Computed values

We ran HSE06 on F4 Ir1 O2 Rb2 in C2/m and found that its calculated Eg^dir is 1.87 eV.
We ran HSE06 on delafossite TlYbSe₂ and found that its calculated Eg^dir is 1.04 eV.